{"formula": "bare Ru(0001)", "case": "surface Ru atom (bonded to 9 Ru, and to C of the adsorbate; level with the adsorbate-free surface's top heavy atom) beside intact adsorbed HfCp2Me2, coverage 0.99 per nm²", "xc": "RPBE ΔSCF on r2SCAN+rVV10 geometries", "remark": "its lab check passed, but had no case like this; at best metastable, as a reacted form is lower", "Fermi-referenced Ru 3d5/2 XPS binding energy calibrated to a single measured peak [eV]": 279.73, "Ru 3d5/2 BE shift from the substrate signal [eV]": -0.27}
{"formula": "bare, unpassivated (110) RuAl", "case": "surface Ru atom (bonded to H, 6 Al and 4 Ru; level with the adsorbate-free surface's top heavy atom) beside reacted SiH2I2 (split into SiH (on Ru), H (on Ru), I (on Ru) and I (on Al and Ru)), 1.00 nm⁻² coverage", "xc": "r2SCAN ΔSCF on r2SCAN+rVV10 geometries", "remark": "its lab check passed, but had no case like this; its calibration, in a metal, may not carry over; other products may be lower", "Fermi-referenced Ru 3d5/2 XPS binding energy calibrated to a single measured peak [eV]": 278.58}